Computed values

formula & method & remark & mass density (ρ) [g cm⁻³] \\
\hline
glassy Zr$_{40}$Cu$_{35}$Al$_{15}$Ni$_{10}$ & r2SCAN & a learned potential made the glass & 6.84 \\
glassy Fe$_{73}$Co$_{16}$B$_{11}$ & r2SCAN & a learned potential made the glass & 7.66 \\